DFT results

transition-state theory with Eckart tunneling on r2SCAN-D4//ωB97X-D3(BJ) run on gas-phase abstraction CuI + H → Cu + HI (remark: not checked against measurements; in ωB97M-V at 300 °C it's limited by collisions, so only an upper bound; overstated, as the saddle lies below the reactants; the pair may be trapped as a complex) finished: log10 of the rate constant in cm³ molecule⁻¹ s⁻¹ (100 °C, high-pressure limit) = -8.7, log10 of the rate constant in cm³ molecule⁻¹ s⁻¹ (200 °C, high-pressure limit) = -8.6, log10 of the rate constant in cm³ molecule⁻¹ s⁻¹ (300 °C, high-pressure limit) = -8.6, log10 of the rate constant in cm³ molecule⁻¹ s⁻¹ (400 °C, high-pressure limit) = -8.6
scalar-relativistic PBE0 run on neutral Mg atom interacting with a neutral La atom in vacuum, lowest-lying state found, measured from the free-atom dissociation limit (remark: not checked against measurements) finished: interaction energy (1.2 Å apart) = 63.13 eV, interaction energy (1.3 Å apart) = 45.82 eV, interaction energy (1.4 Å apart) = 32.72 eV, interaction energy (1.5 Å apart) = 23.28 eV, interaction energy (1.6 Å apart) = 16.55 eV, interaction energy (1.8 Å apart) = 8.418 eV
DFT (PBEsol) run on the 180° domain wall on (010) in polar orthorhombic (Pca21) Hf0.5Zr0.5O2, with the tetragonal pattern reversed and the polar layers in register, which is locally Pbca, cations ordered in planes that alternate along c, at +2% biaxial strain across the polar axis (remark: not checked against measurements) finished: wall energy = 18.3 mJ/m², barrier for the whole wall to move one step (with oxygen staying in its cation tetrahedron) = 586.7 mJ/m², change in polarization across the wall (with oxygen staying in its cation tetrahedron) = 93.8 μC/cm²
r2SCAN-D4//ωB97X-D3(BJ) run on the gas-phase ion-pair formation e⁻ + Ge(NHMe)4 → Ge(NHMe)3⁻ + NHMe⁺ (rearranged) + e⁻ (remark: not checked against measurements) finished: thermochemical threshold energy at 0 K = 7.75 eV
hybrid DFT (HSE06) run on oxygen vacancy near the a-Al2O3/a-InGaZn4O7 interface, site with 1 Al, 1 Ga and 2 Zn neighbors in amorphous Al2O3, 0.2 Å away from interface 1 (remark: one site in one model) finished: net spin moment (charge state +1) = 1 μB, shortest distance across the vacancy, Zn-Zn (charge state +1) = 2.69 Å, largest Hirshfeld spin of one atom, on Zn (charge state +1) = 0.26 μB
r2SCAN+rVV10 run on bromine-covered germanium (111) surface, reaction H(g) + Br* → HBr(g) (abstraction by a radical) at a surface Ge atom, 1.25 nm² slab cell (remark: not checked against measurements) finished: adsorption energy before reaction (negative if bound) = -0.08 eV, reaction energy (from the separated reactants to the separated products) = -0.78 eV, reaction energy (from the separated reactants to the adsorbed products, before desorption) = -1.14 eV, desorption energy of the gaseous product = 0.36 eV
transition-state theory on HSE06-D3(BJ)//r2SCAN+rVV10 run on clean Si0.5Ge0.5(100)-p(2×2) with buckled dimers, reaction BCl3 → BCl2* + Cl*, 10 Pa gas pressure, 1.22 nm² cell (remark: r2SCAN+rVV10 missed its lab check on sticking probabilities; no saddle was found; one random arrangement of the alloy; the product can fall back, so it assumes a further step that takes 1 s) finished: log10 of the net rate per site in s⁻¹, ignoring competing reactions (150 °C) = 4.4, log10 of the net rate per site in s⁻¹, ignoring competing reactions (250 °C) = 4.3, log10 of the net rate per site in s⁻¹, ignoring competing reactions (350 °C) = 3.8, log10 of the net rate per site in s⁻¹, ignoring competing reactions (450 °C) = 1.8
transition-state theory on r2SCAN+rVV10 run on Si(111), with one H on each top Si atom, etch step (*Si)Si(OH)3 + HF(g) → *SiH + SiF(OH)3(g) (HF breaking the last Si-Si back bond), 1.15 nm² cell (remark: this method missed its lab check on barriers) finished: log10 of the rate of crossing the barrier in s⁻¹ (from the gas at 1 Torr, per free site, 25 °C) = -13.7, log10 of the rate of crossing the barrier in s⁻¹ (from the gas at 1 Torr, per free site, 250 °C) = -7.0, log10 of the rate of crossing the barrier in s⁻¹ (from the gas at 1 Torr, per free site, 600 °C) = -3.4, log10 of the rate constant of crossing the barrier in s⁻¹ (from the adsorbed state, 25 °C) = -12.3, log10 of the rate constant of crossing the barrier in s⁻¹ (from the adsorbed state, 250 °C) = -1.9, log10 of the rate constant of crossing the barrier in s⁻¹ (from the adsorbed state, 600 °C) = 3.7
HSE06 ΔSCF on r2SCAN geometries run on amorphous In-Ga-Zn oxide (In:Ga:Zn = 1:3:2), O atom (of a hydroxyl; neighbours Zn at 1.98 Å (which has 4 O), Ga at 2.08 Å (5 O), In at 2.21 Å (5 O); H at 1.016 Å; 1.02 Å from the defect) at interstitial H (charge -1; as a hydroxyl; nearest metals Zn at 2.2 Å, Ga at 2.5 Å, Ga at 2.7 Å, In at 2.8 Å and Ga at 3.0 Å) (remark: a learned potential made the glass; it may ionize in a larger cell; metals trap two of the electrons, and in HSE06 such forms are almost never as stable as charge +1; includes a lasting rearrangement of the glass; without the cell's charged background, about 0.2 eV higher per unit of positive charge) finished: core-level O 1s binding-energy shift (relative to its element's mean in the defect-free film) = 0.40 eV
transition-state theory on ωB97M-V//r2SCAN+rVV10 with a CCSD(T) cluster correction run on alpha-cristobalite SiO2 (101) surface, single silanol coverage 4.9 /nm², reaction O-H* + SiMe3Cl → O-SiMe2Cl* + CH4 (first ligand exchange), 1.63 nm² slab cell (remark: r2SCAN+rVV10 missed its lab check on barriers; a lower path may exist; other bonds change too) finished: log10 of the rate of crossing the barrier in s⁻¹ (from the gas at 1 Torr, per free site, 100 °C) = -19.8, log10 of the rate of crossing the barrier in s⁻¹ (from the gas at 1 Torr, per free site, 200 °C) = -15.5, log10 of the rate of crossing the barrier in s⁻¹ (from the gas at 1 Torr, per free site, 300 °C) = -12.7, log10 of the rate of crossing the barrier in s⁻¹ (from the gas at 1 Torr, per free site, 400 °C) = -10.7, log10 of the rate constant of crossing the barrier in s⁻¹ (from the adsorbed state, 100 °C) = -14.7, log10 of the rate constant of crossing the barrier in s⁻¹ (from the adsorbed state, 200 °C) = -9.1
G₀W₀@r2SCAN + r2SCAN+rVV10 relaxation energies run on 2H-WSe2, lithium incorporated on the tungsten sublattice (remark: a lower state may be missing; not converged with the cell's size; not checked against measurements) finished: transition level above valence band (-1/-2) = 0.97 eV
transition-state theory on CCSD(T)//PBE0-D3(BJ) run on the gas-phase reaction Ti(OEt)4 + HF → TiF(OEt)3 + EtOH (remark: not checked against measurements; the reactants first form a complex; the barrier from the reactants' complex may be much higher) finished: log10 of the rate per molecule in s⁻¹ under 100 Pa of the co-reactant (200 °C) = 4.6, log10 of the rate per molecule in s⁻¹ under 100 Pa of the co-reactant (300 °C) = 4.1, log10 of the rate per molecule in s⁻¹ under 100 Pa of the co-reactant (400 °C) = 3.8
rev-vdW-DF2 run on Mo_Sc in ScSi(010) (Sc termination, depth 4.8 Å), axes c < a < b (remark: this method missed its lab check on pure metals; run without spin, though it may be magnetic) finished: substitution energy (Mo taken from solid Mo, Sc returned to solid Sc) = 1.51 eV
ωB97M-V//ωB97X-D3(BJ) run on Fe(C2H4)(CO)3⁺ + CO dissociation channel of isolated Fe(C2H4)(CO)4⁺ (remark: not checked against measurements; far from the other functionals; the double hybrid and the other functionals disagree; a ground state's spin is unsure) finished: dissociation energy at 0 K = 0.61 eV
r2SCAN+rVV10 run on wurtzite GaN with Ca on 4.17% of the cation sites and Hf on 4.17% of the cation sites, stress-free, one quasi-random Ga44Ca2Hf2N48 cell finished: effective coordination number of Ga = 4.0, mean bond length of Ga = 1.950 Å, effective coordination number of Ca = 4.0, mean bond length of Ca = 2.243 Å, effective coordination number of Hf = 4.0, mean bond length of Hf = 2.039 Å
optB88-vdW//r2SCAN+rVV10 run on amorphous Al2O3 with 7.2×10¹⁴ OH/cm², reaction FC6H4NH2 → C6H5FN* + H* (by N-H scission), lateral cell area: 1.11 nm² (remark: not checked against measurements; one patch of a glass that a learned potential made; the slab has a lower form) finished: reaction energy (from the separated reactants to the adsorbed products) = -0.64 eV
r2SCAN+rVV10 run on NH2 adsorption on fluorinated monoclinic HfO2(001), bridging F coverage 7.6 nm⁻², molecularly adsorbed at 0.95 per nm² (remark: one of several forms of this termination; the surface is metastable, as it has a lower form) finished: shortest bond from adsorbate N to surface Hf = 2.31 Å, shortest hydrogen bond (N-H···O, from the adsorbate's H to the acceptor) = 2.13 Å, largest change in N-H bond length on adsorption = -0.007 Å
scalar-relativistic r2SCAN run on neutral Mn atom interacting with a neutral Ir atom in vacuum, lowest-lying electronic state obtained finished: highest occupied orbital energy (1.3 Å apart) = -3.72 eV, highest occupied orbital energy (1.4 Å apart) = -3.83 eV, highest occupied orbital energy (1.5 Å apart) = -3.93 eV, highest occupied orbital energy (1.6 Å apart) = -4.28 eV, highest occupied orbital energy (1.8 Å apart) = -4.05 eV, highest occupied orbital energy (2 Å apart) = -4.81 eV
HSE06 on r2SCAN geometries run on amorphous InGaZnO_x (In/Ga/Zn molar ratio 1/1/2), O vacancy holding one H (charge 0; as H on metal; the missing O was bonded to 1 In and 2 Zn; nearest metals In at 1.6 Å, Zn at 2.2 Å, Zn at 2.4 Å, Zn at 3.1 Å and Ga at 3.4 Å) (remark: not checked against measurements; a learned potential made the glass; it may ionize in a larger cell; this form is never the stable one in HSE06) finished: standard deviation of the whole ESR pattern from In, Ga and H hyperfine splittings = 371.4 mT, standard deviation of the whole ESR pattern from In, Ga and H hyperfine splittings (without the nucleus that adds most) = 26.5 mT, participation ratio of the spin (as a share of a cell of about 160 atoms) = 0.038
PBE0-D3(BJ)//ωB97X-D3(BJ) run on gas-phase dissociative ionization e⁻ + Ru(acac)3 → Ru(acac)2⁺ + acac + 2 e⁻, acac: acetylacetonato (remark: not checked against measurements; an electronic state is unsure) finished: thermochemical threshold energy at 0 K = 9.39 eV
PBEsol on HSE06 geometries run on AlN, aluminum–nitrogen divacancy, charge +3, spin 3/2, about Cs symmetry, nucleus: Al with 4 N at 1.87 to 1.89 Å, 1.89 Å from the atom with the most spin, mean of 2 alike, the lower in isotropic coupling's size of 2 such (remark: a state with opposed spins is lower; the ground state is unsure; the isotropic part lacks core polarization) finished: isotropic ²⁷Al hyperfine coupling a = -8.27 MHz, axial ²⁷Al hyperfine coupling b (A∥ = a + 2b) = 0.30 MHz
DFT (r2SCAN) run on beta-Si3N4 [P63/m], Cd on Si's site, net spin 1 μB at charge -1 and 0 μB at charge -2 finished: mass-weighted displacement ΔQ between the charge states (-1/-2) = 1.12 amu^½ Å, largest displacement of an atom between the charge states (-1/-2) = 0.07 Å
RPBE//rev-vdW-DF2 run on the reaction Ir(acac)(CO)2(g) → Ir(s) + 2 CH2CO(g) + 1/2 C2H2(g) + 2 CO(g) + H2(g), acac: acetylacetonate (remark: this method missed its lab check, putting depositions too far uphill) finished: electronic reaction energy = 5.23 eV, reaction free energy with each gas at 1 bar (200 °C) = 1.38 eV, reaction free energy with each gas at 1 bar (300 °C) = 0.70 eV, reaction free energy with each gas at 1 bar (400 °C) = 0.01 eV
DFT (r2SCAN) run on orthorhombic TiSi2 [Cmcm], titanium–silicon divacancy (remark: not checked against measurements; a lower path may exist) finished: migration volume (along b) = 3.6 Å³, Vineyard attempt frequency (along b) = 110 THz, magnitude of the saddle's imaginary frequency (along b) = 5.0 THz